With r²SCAN, we obtain for Cs4W3Mo3O20 (#5) an E_form of -2.29 eV/atom.

With r²SCAN, we obtain for BaAlSi (#198) a density of 3.79 g/cc, a decomposition energy (negative if stable) of 98 meV atom⁻¹, a cohesive energy (E_coh) of 3.80 eV/atom and a density of states at the Fermi level of 0.18 per eV per atom.